Simulation summary

HISS predicts that V_O + 2 F near the a-HfO2/a-In3GaZn2O8 interface (in the amorphous HfO2, 0.0 Å away from interface 2) (remark: one site in one model; the same calculation in HSE06 missed its lab check) has a transition level above valence band of amorphous In3GaZn2O8 (+2/0) of 1.00 eV.